Calculated properties

Within r2SCAN, Co1 Mn1 Ni10 (C2/m) is found to have a D(E) averaged from about 0.4 eV below to about 0.4 eV above E_F of 0.902 states/eV per atom, a spin polarization P close to the Fermi level of -68.41 %, an ω_max(Γ) of the simulation cell of 308.6 cm-1, a largest single-site spin moment (m_max) of 3.596 μ_B and a mixing enthalpy with respect to Cmmm MnNi5 and Cmmm CoNi5 of -2.581 meV/atom.
LiNaHgF6 (P312) was studied in HISS+SOC, where its average volume per atom equals 13.2 Å^3/atom.
Within HSE06, Cs3AuI2 (I4/mmm) (on the lattice of Rb3AuI2) is found to have a softest optical mode frequency at q = 0 (negative if unstable) of 10.66 cm-1.
Cd4 Hg1 Se1 Te4 (I-4) (uniaxial [110] strain of -1.2%) was studied in HSE06, where its unit-cell parameter c equals 6.521 Å, its calculated density equals 6.079 g/cm³, its mean NN distance equals 2.753 Å, its minimum first-shell distance around Se equals 2.676 Å, its largest Se–ligand distance in the first coordination shell equals 2.678 Å and its avg. transverse strain ε_T equals 0.436 %.
Within HSE06, Cs2RhF5 (P4/mmm) is found to have an elastic tensor component C44 of 10.52 GPa, an ω_max(Γ) of the simulation cell of 524.9 cm-1, a ν (Hill average) of 0.265, a polycrystalline P-wave velocity of 3.135 km s⁻¹, a transverse sound velocity v_t of the polycrystalline aggregate of 1.774 km s⁻¹ and an elastic Debye temperature θ_D of 208.0 K.
B1 Ga1 P2 (P3m1) (+3% (0001) biaxial strain, out-of-plane dimension fixed) was studied in LDA, where its calculated energy band gap equals 0.26 eV.
Experiment gives unstrained GaAs (phase not stated) a band gap of 1.43 eV (E0 gap). Within PBEsol, SC16 GaAs (uniaxial [001] strain of +3%) is found to have a calculated energy band gap of 0.00 eV.
Within r2SCAN, Al2 As2 In1 P1 (I-4m2) (remark: doubtful) is found to have a m_e* of 0.16 mₑ.